H diffusion along the Σ5 (310)[001] symmetric tilt grain boundary in fcc Rh
functional: RPBE
remark: the same calculation in r2SCAN missed its lab check
total activation energy for diffusion along [001]: 0.14 eV
total activation energy for diffusion along [1-30]: 0.09 eV
activation energy in the easiest direction minus the bulk value: -0.28 eV
segregation-corrected activation energy difference, Q_gb + E_seg − Q_bulk (easiest direction): -0.57 eV

Al diffusion along the symmetrical [1-10] tilt boundary (Σ = 3, (111) boundary plane) in face-centred cubic Cu
functional: RPBE
remark: the same calculation in r2SCAN missed its lab check
total activation energy for diffusion along [1-10]: 1.64 eV
total activation energy for diffusion along [11-2]: 1.64 eV
activation energy in the easiest direction minus the bulk value: 0.01 eV
segregation-corrected activation energy difference, Q_gb + E_seg − Q_bulk (easiest direction): 0.01 eV